## AlBN2 in Pc, No. 7, uniaxial strain ε = +0.5% along [001]
r2SCAN+rVV10 results
E(ε) − E(0): 0.331 meV per atom
uniaxial stress (tension positive): 2.650 GPa

## ordered HgGe0.5Si0.5As2 in I-4, No. 82, uniaxial strain ε = -1% along [001]
B1WC results
E(ε) − E(0): 0.458 meV per atom
uniaxial stress (tension positive): -0.552 GPa

## Mg2LaHgP3 in P63/mmc, +1.2% uniaxial strain along [11-20]
CHGNet 0.3.0 (machine-learned potential) results
E(ε) − E(0): 0.483 meV per atom
uniaxial stress (tension positive): 0.569 GPa

## anhydrite (CaSO4) in Cmcm, +1.6% uniaxial strain along [100]
DFT-LDA results
E(ε) − E(0): 1.391 meV per atom
uniaxial stress (tension positive): 2.169 GPa

## A15 AuNb3, -0.5% equibiaxial strain in (110)
PET-MAD-S 1.6 (machine-learned potential) results
E(ε) − E(0): 0.360 meV per atom
mean biaxial stress (tension positive): -0.644 GPa

## BiTeS in C2/m, No. 12, uniaxial strain ε = +3.6% along [010]
DFT-LDA results
E(ε) − E(0): 5.123 meV per atom
uniaxial stress (tension positive): 1.546 GPa

## SnSi3 in P3m1, +1.5% biaxial strain in the (0001) plane, other dimensions held
GFN1-xTB (tight binding) results
E(ε) − E(0): 5.258 meV per atom
mean biaxial stress (tension positive): 2.259 GPa

## Ti2VSiC4 in P3m1, No. 156, uniaxial strain ε = -1.5% along [11-20]
GFN1-xTB (tight binding) results
E(ε) − E(0): 1.354 meV per atom
uniaxial stress (tension positive): -2.522 GPa

## ordered Cd0.5Zn0.5Te in Pmm2, No. 25, +1% equibiaxial strain in (001)
DFT (PBEsol) results
E(ε) − E(0): 0.963 meV per atom
mean biaxial stress (tension positive): 0.494 GPa

## ordered In0.75Al0.25As0.5Sb0.5 in Cmm2, No. 35, uniaxial strain ε = +0.5% along [010]
BEEF-vdW results
E(ε) − E(0): 0.154 meV per atom
uniaxial stress (tension positive): 0.310 GPa

## GaIn2P3 in I-4m2, No. 119, -0.75% equibiaxial strain in (001)
DFT (PBEsol) results
E(ε) − E(0): 0.892 meV per atom
mean biaxial stress (tension positive): -0.780 GPa

## cinnabar (HgS) in P3221, -3% biaxial strain in the (10-10) plane
r2SCAN+D3(BJ) results
E(ε) − E(0): 6.993 meV per atom
mean biaxial stress (tension positive): -1.597 GPa

## ordered In0.6Al0.4P0.4Sb0.6 in R3m, No. 160, -1.5% equibiaxial strain in (0001)
r2SCAN meta-GGA results
E(ε) − E(0): 5.059 meV per atom
mean biaxial stress (tension positive): -1.907 GPa

## AlAsO4 in P3121, +1.5% biaxial strain in the (0001) plane
PET-OMat-S (machine-learned potential) results
E(ε) − E(0): 1.236 meV per atom
mean biaxial stress (tension positive): 0.886 GPa

## scheelite NbLaO4, (001) in-plane biaxial strain of +1.6%, no out-of-plane cell relaxation
DFT (PBEsol) results
E(ε) − E(0): 6.613 meV per atom
mean biaxial stress (tension positive): 4.594 GPa

## orthorhombic tridymite (SiO2) in C222_1, No. 20, +1% equibiaxial strain in (001)
non-SCC DFTB (tight binding) results
E(ε) − E(0): 0.652 meV per atom
mean biaxial stress (tension positive): 0.753 GPa